We ran a mean-field microkinetic model on RPBE//rev-vdW-DF2 (worse than guessing on published processes) on the thermal ALD recipe for NbSi₂ on silicon-terminated NbSi₂(10-12) with the dosing order Nb(N(CH₃)₂)5–Si₂Cl₆–H₂ (doses: 10 Pa for 2 s then 100 Pa for 10 s then 100 Pa for 10 s, with 5 s purges) (remark: this model missed its lab check; growth from the precursor alone may be false; the model has no sink for the precursor's carbon, so any that stays limits growth; some by-products' volatility is assumed; saturation is unsure, as dense layers rebuild the surface; no growth of NbSi2; that may be false, as this functional puts deposition too far uphill) and found that its net areal density of Nb atoms added per cycle at 400 °C is 0.00 atoms/nm² and its net areal density of Si atoms added per cycle at 400 °C is 0.00 atoms/nm².